Cs5HBrF3 (space group Cm) by r2SCAN+D3(BJ)-ATM+SOC (remark: doubtful: it includes the strain energy of another functional's geometry) → Cs5HF4–Cs5HBr4 mixing energy (C2/m endmembers as reference) 33.24 meV per atom